Calculated properties

- TaNb₃AsP₃ [Cm]: optB88-vdW density of states within about 0.2 eV of the Fermi energy 0.145 states/eV per atom
- Sn₅SiC₄ [R3m], at 4 GPa: r2SCAN+rVV10 (remark: doubtful: the k-mesh, or the interpolation on it, may be too coarse) density of states within about 0.2 eV of the Fermi energy 0.344 states/eV per atom
- Au₂In₂Sb [P3̄m1]: WC+SOC (remark: doubtful: the k-mesh, or the interpolation on it, may be too coarse) density of states within about 0.2 eV of the Fermi energy 0.388 states/eV per atom
- BaCd₂Pd [Cmcm]: GAM (remark: doubtful: the k-mesh, or the interpolation on it, may be too coarse) density of states within about 0.2 eV of the Fermi energy 0.527 states/eV per atom
- MnFe4Al3 [P4/mmm], -1% uniaxial strain along [001]: DFT-PBEsol (remark: doubtful: the run may have ended in a false, metastable or unconverged electronic or spin state) density of states within about 0.2 eV of the Fermi energy 1.142 states/eV per atom, spin polarization near the Fermi level 17.98 %, magnetocrystalline anisotropy energy (positive for an easy axis) 0.005 meV per atom, K_MCA (> 0 for an easy axis) 0.077 MJ/m³, element-resolved orbital moment for the most magnetic element 0.015 Bohr magnetons
- Fr₂CuBr₅ [P4/mmm]: MS2 density of states within about 0.2 eV of the Fermi energy 0.530 states/eV per atom
- CrB-type tantalum monoboride: DFT-r2SCAN density of states within about 0.2 eV of the Fermi energy 0.197 states/eV per atom, average Fermi velocity 6.922 10⁵ m/s
- Nb₆Cr₂Sn [Imm2], -3% biaxial strain in the (001) plane: DFT-PBEsol density of states within about 0.2 eV of the Fermi energy 1.004 states/eV per atom, E(ε) − E(0) 24.73 meV per atom, half-trace of the in-plane stress tensor (compression negative) -7.993 GPa
- TiWV2C4 [C2/m]: DFT-r2SCAN density of states within about 0.2 eV of the Fermi energy 0.431 states/eV per atom, Voigt–Reuss–Hill shear modulus 226.8 GPa, Young's modulus (Voigt–Reuss–Hill average) 550.6 GPa, Poisson's ratio (Voigt–Reuss–Hill average) 0.214, v_L (polycrystal) 8.671 km/s, polycrystalline transverse sound velocity 5.231 km/s
- PdIn [P6/mmm]: DFT-r2SCAN density of states within about 0.2 eV of the Fermi energy 0.405 states/eV per atom, ΔE relative to the CsCl-type structure 14.95 meV per atom
- nickel monosilicide [Pmmn], +2.25% shear strain between [001] and [010]: DFT-r2SCAN density of states within about 0.2 eV of the Fermi energy 0.259 states/eV per atom, average Fermi velocity 6.137 10⁵ m/s, E(ε) − E(0) 2.460 meV per atom, τ 3.093 GPa
- CdAsI [P2₁/m], -3% biaxial strain in the (001) plane: TASK density of states within about 0.2 eV of the Fermi energy 0.156 states/eV per atom
- RuCu₃Al₆ [P3m1]: mBEEF density of states within about 0.2 eV of the Fermi energy 0.198 states/eV per atom
- MnS₅F [C2]: DFT-HSE06 density of states within about 0.2 eV of the Fermi energy 0.193 states/eV per atom, spin polarization near the Fermi level 25.43 %, max. atomic spin moment m_s 4.199 Bohr magnetons
- Co3Pd2Ni3 [P3m1]: AM05 density of states within about 0.2 eV of the Fermi energy 1.185 states/eV per atom, spin polarization near the Fermi level -71.40 %, max. atomic spin moment m_s 1.805 Bohr magnetons
- TaVMoGa4 [I-4m2]: DFT-r2SCAN (remark: doubtful: the average over energy may be far from the value at the Fermi level itself, and can even change the other way) density of states within about 0.2 eV of the Fermi energy 0.637 states/eV per atom
- SrCaMg₂Ag₄ [Pmm2], -1.2% biaxial strain in the (010) plane: DFT-HSE06 density of states within about 0.2 eV of the Fermi energy 0.384 states/eV per atom
- Ti₃VC₄ [Cmmm]: DFT-PBEsol density of states within about 0.2 eV of the Fermi energy 0.319 states/eV per atom
- Hf₂Zr₆ON [Fm3̄m]: AM05 density of states within about 0.2 eV of the Fermi energy 0.789 states/eV per atom
- D1a MoNi₄, +2% biaxial strain in the (110) plane, other dimensions held: DFT (LDA) density of states within about 0.2 eV of the Fermi energy 1.095 states/eV per atom
- WMoIrCu [Pmm2], at 10 GPa: DFT-r2SCAN density of states within about 0.2 eV of the Fermi energy 0.616 states/eV per atom, average Fermi velocity 4.419 10⁵ m/s
- Ba₃Ag₂Bi₄ [C2/m], on the lattice of Ba3Ag2Sb4: HISS (remark: doubtful: a control may not isolate what it is meant to, or may not be quite as described) density of states within about 0.2 eV of the Fermi energy 0.119 states/eV per atom
- Ti₃Mo₅ [P4/mmm]: r2SCAN+SOC density of states within about 0.2 eV of the Fermi energy 1.053 states/eV per atom
- RhCo₃ [P6̄m2], on the lattice of FeCo3: rVV10 density of states within about 0.2 eV of the Fermi energy 1.152 states/eV per atom, average Fermi velocity 2.912 10⁵ m/s, spin polarization near the Fermi level -19.11 %, max. atomic spin moment m_s 1.720 Bohr magnetons